Calculated properties

r2SCAN+rVV10 run on KMgF3 (110) on top of Ge (110), coincidence cell 2 finished: work of separation = 0.673 J m-2, minimum distance across the interface d_min = 2.11 angstrom, interface dipole Δ = -1.35 eV
DFT (r2SCAN) run on potassium yttrium carbide (KYC3) [Pmmn] finished: total magnetic moment per atom = 0.00 μ_B/atom
r2SCAN+rVV10 run on VB (010) on top of V2B3 (010), coincidence cell 2 finished: work of separation = 8.45 J m-2, minimum distance across the interface d_min = 2.30 angstrom, contact potential Vc = -0.154 eV
DFT (r2SCAN) run on lead zinc tin oxide (PbZn8Sn3O16) [P2], (101) face finished: γ_surf = 1.22 J m-2
r2SCAN+rVV10 with HSE06 band edges run on CaS (100)/GaP (100) heterojunction, coincidence cell 2 finished: Ev(film) - Ev(substrate) = -1.31 eV, Ec(film) - Ec(substrate) = -0.132 eV
r2SCAN+rVV10 with HSE06 band edges run on Pd5B2 (100)/cubic ZnS (110) Schottky contact (remark: this method failed a lab check: a barrier's change between two metals on one substrate) finished: Schottky barrier height for electrons = 1.53 eV, Schottky barrier height for holes = 1.87 eV
r2SCAN+rVV10 with HSE06 band edges run on TiO2 (110) [P42/mnm]/MgF2 (110) heterojunction finished: Ev(film) - Ev(substrate) = 2.92 eV, Ec(film) - Ec(substrate) = -3.33 eV
r2SCAN+rVV10 run on BaSiO3 (001) on top of Ca3WO6 (001) finished: work of separation = 0.871 J m-2, minimum distance across the interface d_min = 2.34 angstrom, interface dipole Δ = -0.461 eV
r2SCAN+rVV10 run on ε-GaSe (0001) on top of Tm2O2S (0001) finished: work of separation = 0.459 J m-2, minimum distance across the interface d_min = 3.32 angstrom, interface dipole Δ = -0.497 eV
r2SCAN+rVV10 run on KF (100) on top of Si (110), coincidence cell 2 finished: work of separation = 0.549 J m-2, minimum distance across the interface d_min = 1.70 angstrom, interface dipole Δ = -3.11 eV
r2SCAN+rVV10 run on TiC (100) on top of SnO2 (100) finished: minimum distance across the interface d_min = 1.35 angstrom, interface dipole Δ = -1.74 eV
r2SCAN+rVV10 with HSE06 band edges run on Fd-3m LaNi2(110) on F-43m AlSb(110) (remark: this method failed a lab check: a barrier's change between two metals on one substrate) finished: Schottky barrier height for electrons = 0.912 eV, Schottky barrier height for holes = 0.642 eV